decomposition of surface-bound IrCl₃ to surface-bound IrCl₂ and Cl on Ir(111) with 21.3 coadsorbed B atoms per nm², A = 1.03 nm² / optB88-vdW//rev-vdW-DF2 (remark: the same calculation in rev-vdW-DF2 missed its lab check on clean surfaces' barriers; the surface itself rearranges; it may split as it lands; the barrier may be too high, as the path starts above the reactants' lowest state; the saddle has no imaginary mode on a rigid slab; the search may have missed a lower arrangement of the layer) / activation barrier from the adsorbed reactant 0.27 eV
*CH₃NH₂ → *CH₂NH₂ + *H on NiAl(100) (Al-terminated) / rev-vdW-DF2 (remark: this method missed its lab check) / activation barrier from the adsorbed reactant 1.22 eV / energy of the transition state relative to the gas-phase reactant -0.26 eV
the reaction Rh(CH2CHCHCH2)(Cp)* → Rh(CH2CHCHCH2)* + (Cp)* on Rh(111) precovered with 7.6 CO per nm², 1.57 nm² cell / RPBE//rev-vdW-DF2 (remark: an adsorbate's ring lies on the surface, and has nearly left its metal; the reactant is unbound in this method, so this means little; the top lies below the separated reactants or products) / activation barrier from the adsorbed reactant -0.04 eV
reaction Hf(N(CH3)2)2(NH3)(Cp)* → Hf(N(CH3)2)2(NH2)(Cp)* + H* on Hf/N-terminated HfN(100) / r2SCAN+rVV10//rev-vdW-DF2 (remark: the same calculation in rev-vdW-DF2 missed its lab check; the barrier may be too low, as DFT didn't follow the whole path) / activation barrier from the adsorbed reactant 0.97 eV
the reaction RuH2(PF3)4* → RuH(PF3)4* + H* on Al-terminated RuAl(100) precovered with 4.3 C2H5 per nm², 1.61 nm² cell / RPBE//rev-vdW-DF2 (remark: an adsorbed state may be short-lived; only a state on top of the layer, and a chemisorbed one may have been missed; the program warned about an electronic state; the reactant is unbound in this method, so this means little) / activation barrier from the adsorbed reactant 3.01 eV
the reaction Al(N(CH3)2)2(Cp)* → Al(N(CH3)2)2* + (Cp)* on Al/Cu-terminated η2-CuAl(001) (axes b < c < a) / r2SCAN+rVV10//rev-vdW-DF2 (remark: the same calculation in rev-vdW-DF2 missed its lab check; an adsorbate's ring lies on the surface, and has nearly left its metal; the barrier may be too low, as DFT didn't follow the whole path) / activation barrier from the adsorbed reactant 0.78 eV
the reaction MoOCl3* → MoOCl2* + Cl* on Mo(110) precovered with 14.3 Zn per nm², 1.12 nm² cell / RPBE//rev-vdW-DF2 / activation barrier from the adsorbed reactant 0.30 eV / energy of the transition state relative to the gas-phase reactant -0.13 eV / energy of the transition state less that on the clean surface, both relative to the gas 2.88 eV
AlFI₂* → AlI₂* + F* over the clean Al-terminated D023-ZrAl₃(110) surface / rev-vdW-DF2 (remark: this method missed its lab check) / activation barrier from the adsorbed reactant 0.45 eV / energy of the transition state relative to the gas-phase reactant -2.17 eV